PBEsol+D3 predicts that a neutral mercury-on-sulfur antisite defect (Hg(S)) (site 3 of 3) in HgZn5S3Se3 in Pmm2, #25 (24-site supercell, all Δμ = 0 relative to the elemental phases) (remark: doubtful: it includes the strain energy of another functional's geometry) has an E_form of 3.21 eV.
WC predicts that La3Ag2Zn(110) surface in P4/mmm, #123 (d_slab = 7.9 Å) has an electronic DOS in a window of about ±0.2 eV centered on the Fermi energy of 1.205 states/eV per atom.
SG4 gives Ta3W13 in Amm2 an electronic DOS in a window of about ±0.4 eV centered on the Fermi energy of 0.401 states/eV per atom.
SOGGA predicts that In2ZrCl6 in C2/m (remark: doubtful) has a harmonic mean of the directional hole effective masses of 0.894 mₑ.
r2SCAN gives HfPdAs in P-62m, #189 an electronic DOS in a window of about ±0.2 eV centered on the Fermi energy of 0.592 states/eV per atom.
PBEsol gives the (110) surface of MnCo2Al3 in P4/mmm (8.0 Å film) an electronic DOS in a window of about ±0.2 eV centered on the Fermi energy of 0.660 states/eV per atom, an electron spin polarization in an energy window around EF of -12.70 % and a maximum local spin moment of 2.816 μ_B.
PBEsol gives a sulfur-on-tellurium substitution (S(Te)) in rock-salt tin monotelluride in Fm-3m, #225 (substitution level 1/16) a theoretical energy gap between occupied and unoccupied states of 0.000 eV.
rVV10 predicts that an oxygen-on-sulfur substitution (O(S)) (site 2 of 6) in ScAs3S6 in P2_1/m, #11 (substitution level 1/24) has a ΔE_sub of -1.12 eV.
SevenNet-l3i5 (machine-learned potential) predicts that Zr8Zn2CdInC4 in Imm2, #44 has a bulk modulus B0 of 109 GPa.
SevenNet-l3i5 (machine-learned potential) gives a tungsten-on-magnesium substitution (W(Mg)) in anti-bixbyite magnesium nitride (substitution level 1/24) a ΔE_sub of 2.11 eV.
HSE06 predicts that Zr2Co2Au in P4/mbm, #127 has a theoretical band gap Eg of 0.00 eV.
HSE12 predicts that a neutral germanium monovacancy (V(Ge)) (site 3 of 5) in SnGe5 in P-3m1, #164 (36-atom supercell) (remark: doubtful) has an electronic DOS in a window of about ±0.4 eV centered on the Fermi energy of 0.155 states/eV per atom.
PET-OMat-S (machine-learned potential) predicts that B5PAs3Sb(11-20) surface in R3m, #160 (d_slab = 5.1 Å) has an E_surf of 1.32 J/m².
HSE06 gives a gold-on-palladium substitution (Au(Pd)) (4-fold site) in La2Pd3AgP4 in C222, #21 (substitution level 1/9) a ΔE_sub of 0.99 eV.
r2SCAN gives Hf2PtGe2(010) surface in C2/m, #12 (d_slab = 6.1 Å) an electronic DOS in a window of about ±0.2 eV centered on the Fermi energy of 0.675 states/eV per atom.
r2SCAN-L gives Pt substituting for Ta in Ta2VO6 in P42/mnm (1 in 8) (remark: not the ground state; doubtful: it includes the strain energy of another functional's geometry) a ΔE_sub of 6.62 eV.
PBEsol+DMFT predicts that YNi4Sb2 in P4_2/mnm, #136 has a largest local d moment surviving at long times in the paramagnet of 0.115 μ_B and a maximum equal-time d-shell moment of 0.982 μ_B.
PBEsol predicts that TlSbO4(100) surface in Cmmm, #65 (d_slab = 10.3 Å) has a work function Φ of 7.01 eV.
r2SCAN gives GaAl2As3(10-10) surface in P6_3mc, #186 (d_slab = 10.4 Å) a conduction band minimum below the vacuum level of 3.83 eV.
PBEsol+DMFT predicts that Ir3Ni in P4/mmm, #123 has a largest local d moment surviving at long times in the paramagnet of 0.150 μ_B, a maximum equal-time d-shell moment of 1.061 μ_B and a quasiparticle mass enhancement 1/Z of 1.184.
PBEsol predicts that TaVCrC2(11-20) surface in R3m, #160 (d_slab = 4.5 Å) has a work function Φ of 3.91 eV.
r2SCAN+rVV10 predicts that La2RhAs2(11-20) surface in P6_3/mmc, #194 (d_slab = 6.4 Å) has an E_surf of 1.41 J/m².
PBEsol gives a silver-on-magnesium substitution (Ag(Mg)) in Sr4Mg3 in Cmmm, #65 (substitution level 1/12) a ΔE_sub of 0.04 eV.
r2SCAN predicts that CuInSn(110) surface in F-43m, #216 (d_slab = 4.5 Å) has an E_surf of 0.67 J/m².